Q: What does r2SCAN+rVV10 give for a shorted capacitor of polar (Pca21) Hf0.5Zr0.5O2 (001) between CoAl(110) electrodes (8 cation planes thick, ordered alloy, CsCl-type CoAl strained to fit the film, abrupt single-domain model, polarization counted from cubic fluorite, polarized from bottom to top, with one O moved from the film's outermost layer into the electrode at the top interface, one per 79 Å², neutral cell) (remark: not checked against measurements; the electrode is strained by up to 6.9%)?
A: The number of electrons that the defect gives the bottom electrode's own atoms (Bader) is 0.14, the number of electrons that the defect gives the top electrode's own atoms (Bader) is -0.96, the Bader charge of the moved O is -1.56 e and the depth of the moved O past the electrode's first metal plane is 1.09 Å.

Task: estimate the r2SCAN+rVV10 result for a shorted metal-ferroelectric-metal structure of Pca2_1 Hf0.5Zr0.5O2(001) with O-terminated IrO2(100) as top and bottom electrodes (8 cation planes thick, ordered alloy, rutile IrO2 strained to fit the film, abrupt single-domain model, polarization counted from cubic fluorite, polarized from bottom to top, with one O moved from the film's outermost layer into the electrode at the bottom interface, one per 79 Å², neutral cell) (remark: not checked against measurements; the defect is spread over several sites; the film became distorted at an interface).
Answer: number of electrons that the defect gives the bottom electrode's own atoms (Bader) 0.31, number of electrons that the defect gives the top electrode's own atoms (Bader) 0.10, Bader charge of the moved O -0.43 e and depth of the moved O past the electrode's first metal plane 2.96 Å

Q: What does r2SCAN+rVV10 give for a shorted metal-ferroelectric-metal structure of Pca2_1 Hf0.5Zr0.5O2(001) with Ta-terminated TaN(111) as top and bottom electrodes (8 cation planes thick, ordered alloy, rock-salt TaN strained to fit the film, abrupt single-domain model, polarization counted from cubic fluorite, polarized from bottom to top, with one O vacancy in the outermost layer at the bottom interface, one per 79 Å², neutral cell) (remark: not checked against measurements; an electrode reconstructed)?
A: The number of electrons that the defect gives the bottom electrode's own atoms (Bader) is 1.04 and the number of electrons that the defect gives the top electrode's own atoms (Bader) is -0.01.

Q: What does r2SCAN+rVV10 give for a shorted metal-ferroelectric-metal structure of Pca2_1 Hf0.5Zr0.5O2(001) with O-terminated RuO2(100) as top and bottom electrodes (8 cation planes thick, ordered alloy, rutile RuO2 strained to fit the film, abrupt single-domain model, polarization counted from cubic fluorite, polarized from bottom to top, with one O vacancy in the outermost layer at the top interface, one per 79 Å², neutral cell) (remark: not checked against measurements; the film became distorted at an interface)?
A: The number of electrons that the defect gives the bottom electrode's own atoms (Bader) is 0.13 and the number of electrons that the defect gives the top electrode's own atoms (Bader) is 0.65.

Q: What does r2SCAN+rVV10 give for ferroelectric orthorhombic (Pca2_1) Hf0.5Zr0.5O2(001) sandwiched between short-circuited Co-terminated CoSi2(001) electrodes (8 cation planes thick, ordered alloy, fluorite-type CoSi2 strained to fit the film, abrupt single-domain model, polarization counted from cubic fluorite, polarized from bottom to top, with one O moved from the film's outermost layer into the electrode at the bottom interface, one per 53 Å², neutral cell) (remark: not checked against measurements; the electrode is strained by up to 5.1%)?
A: The number of electrons that the defect gives the bottom electrode's own atoms (Bader) is -0.96, the number of electrons that the defect gives the top electrode's own atoms (Bader) is 0.25, the Bader charge of the moved O is -1.54 e and the depth of the moved O past the electrode's first metal plane is 1.12 Å.